compound & space group & system & method & remark & result \\
\hline
alpha-Al2O3 & R-3c & C on O's site next to Zr on Al's site, charge +1, atom: C with 1 O at 1.71 Å, 3 Al at 1.97 to 2.03 Å and 1 Zr at 2.16 Å, part of the defect & r2SCAN ΔSCF & such values missed their lab check & initial-state part of the C 1s shift (relative to C on Al's site at charge +1) -7.66 eV \\
clean (10-10) surface of β-Si$_3$N$_4$ & - & C atom (bonded to 3 H, and to Si of the surface) of intact adsorbed GaMe3, θ = 0.76 nm⁻² & r2SCAN ΔSCF on r2SCAN+rVV10 geometries & not checked against measurements; partly dissociated, with a bond stretched by over 18%; at best metastable, as a reacted form is lower & initial-state part of the C 1s shift (relative to C bonded to 3 H and Ga in gaseous GaMe3) 3.37 eV \\
hydroxylated monoclinic ZrO$_2$(-111) surface (4.5 bridging OH/nm²) & - & C atom (in C5HF6O2; bonded to O and 2 C; one of 2 alike) of reacted hexafluoroacetylacetone (enol) (split into C5HF6O2 (on Zr) and H (on O)), θ = 0.75 nm⁻² & r2SCAN ΔSCF on r2SCAN+rVV10 geometries & not checked against measurements; other products may be lower & initial-state part of the C 1s shift (relative to C bonded to O and 2 C in gaseous Hhfac, a mean over 2 such atoms) -0.20 eV \\
ZnO(0001) (wurtzite, hydroxylated, 5.6 bridging OH/nm²) & - & C atom (bonded to O and 2 C) of intact adsorbed acetylacetone (enol), θ = 0.92 nm⁻² & r2SCAN ΔSCF on r2SCAN+rVV10 geometries & not checked against measurements; the slab has an unscreened polarization field; at best metastable, as a reacted form is lower; a bond of the surface opens & initial-state part of the C 1s shift (relative to C bonded to O and 2 C in gaseous Hacac, 1.25, 1.43 and 1.50 Å from its heavy neighbours) -1.14 eV \\
SiO$_2$ on 4H-SiC(0001) and (000-1) & - & C atom (bonded to 1 C at 1.56 Å and 3 Si at 1.91 to 1.94 Å; 1.7 Å from the defect's centre; 6.3 Å into the 4H-SiC from the interface at the Si face (0001) of 4H-SiC) at a Si vacancy (charge +1; spin moment 1 μB; 5.8 Å into the 4H-SiC from the interface at the Si face (0001) of 4H-SiC) in a stack & PBEsol ΔSCF on HSE06 geometries & atoms' shifts narrowly missed their lab check; one small model of the interface; atoms move off their sites & initial-state part of the C 1s shift (relative to the same atom without the defect) 1.08 eV; final-state (screening) part of the C 1s shift (relative to the same atom without the defect) -0.06 eV \\